Computed values

| Crystal | Space group | System | Theory | Electronic density of states near the Fermi level (within about 0.4 eV) [states/eV per atom] |
|---|---|---|---|---|
| SrZn13 | Fm-3c | neutral Zn interstitial, 28-atom cell | PBEsol | 0.218 |